DFT results

r2SCAN meta-GGA gives the (110) surface of HfTi4C2N3 (space group I4mm) (6.5 Å film) an E_vac − E_F of 3.0 eV.

DFT-LDA gives tetragonal intermetallic HfZrPtAu (space group No. 99) a computed E_gap of 0.0 eV.

WC gives monoclinic Pd2Ba2SeS3 (space group No. 6) a ΔH_f of -1.3 eV atom⁻¹.

WC gives TaNbO5 (space group Cm) a computed E_gap of 2.9 eV.

r2SCAN meta-GGA gives orthorhombic Co2RhNiMg4Sb4 (space group No. 23) a computed E_gap of 0.0 eV.

GGA-PBEsol gives the (11-20) surface of CdBiSb (space group P3m1) (10.6 Å film) (remark: doubtful) a N(E) within ~0.2 eV of E_F of 0.408 states/eV per atom.

rMS-RPBEl gives a thin film exposing the (001) face of intermetallic Ba3Ag2Sn2 (thickness: approx. 8 Å, indexing: ordered cell) a N(E) within ~0.2 eV of E_F of 0.826 states/eV per atom.

r²SCAN+rVV10 gives monoclinic Sr2MnWO6 (strontium manganese tungsten oxide) (space group No. 14) (remark: not the ground state) a computed widest DOS gap near the Fermi level E_F of 0.729 eV and a computed HOMO-LUMO gap of 0.729 eV.

HSE06 hybrid DFT predicts that the (100) surface of Cs2TiClBr5 (space group I4mm) (7.5 Å film) has a surface energy of 0.1 J/m².

GGA-PBEsol predicts that a thin film exposing the (0001) face of intermetallic Co3Pd (~8 Å thick, outermost Pd replaced by Ni) has an E_vac − E_F of 5.1 eV.

r2SCAN meta-GGA gives orthorhombic intermetallic PuZnGa (space group No. 74) an atomic volume of 19 Å^3/atom.

BLYP gives the (010) face of orthorhombic Co3Si (cobalt silicide) (space group No. 63) (d_slab = 11.0 Å) a N(E) within ~0.2 eV of E_F of 1.072 states/eV per atom, a spin polarization around the Fermi energy of -44.87 % and a maximum site-projected spin moment of 1.739 μB.

GGA-PBEsol predicts that the (010) face of orthorhombic HfNb2B4 (hafnium niobium boride) (space group No. 71) (d_slab = 8.3 Å) has a surface energy of 4.2 J/m².

r2SCAN meta-GGA predicts that the neutral point defect Fe_{Ga} in cubic intermetallic FeGa4 (space group No. 229) (supercell of 25 atoms) has a N(E) within ~0.4 eV of E_F of 0.350 states/eV per atom, a spin polarization around the Fermi energy of 51.67 %, a total spin moment per cell of 8.455 μB and a maximum site-projected spin moment of 2.125 μB.

HSE06 hybrid DFT gives the point defect La_{Ba} (10-fold site) in monoclinic Ba2V3O9 (barium vanadium oxide) (space group No. 4) (1 out of 4) a total spin moment per cell of 3 μB.

GGA-PBEsol predicts that triclinic Ba8SiGeBr8 (space group No. 2) (remark: doubtful: the gap is so narrow that the bands may be inverted) has a harmonic mean of the directional hole effective masses of 0.714 m₀.

GGA-PBEsol gives the point defect As_{Te} in cubic Ag3VTe4 (silver vanadium telluride) (space group No. 215) (1 out of 16) a computed widest DOS gap near the Fermi level E_F of 0.360 eV and a computed HOMO-LUMO gap of 0.000 eV.

PBEsol+DMFT predicts that CaCr2Se4 (space group P2/m) has a largest persistent d-electron local moment in the paramagnet of 3.263 μB and a max. d-shell μ_inst of 3.464 μB.

HSE06 hybrid DFT predicts that the (110) surface of PtPd8As2 (space group C2/m) (7.7 Å film) has a N(E) within ~0.2 eV of E_F of 0.375 states/eV per atom.

GGA-PBEsol predicts that rhombohedral intermetallic SrMgNiGa (space group No. 160) has a ΔH_f of -0.2 eV atom⁻¹.

r2SCAN meta-GGA gives the neutral point defect Ti_{Zn} in cubic zinc fluorotitanate (space group No. 225) (supercell of 32 atoms) a total spin moment per cell of 2 μB and a maximum site-projected spin moment of 0.890 μB.

TASK predicts that a (010)-oriented monoclinic LuHOSe surface (space group No. 11) (d_slab = 3.9 Å) has an electron affinity of 0.9 eV.

GGA-PBEsol gives tetragonal TiVC (titanium vanadium carbide) (space group No. 119) (remark: without LO-TO splitting) a highest-frequency Γ mode without LO–TO splitting of 741 1/cm.

GGA-PBEsol gives the neutral point defect V_{Ga} (site 2 of 3) in tetragonal InGa5As6 (indium gallium arsenide) (space group No. 115) (supercell of 24 atoms) a computed HOMO-LUMO gap of 0.000 eV.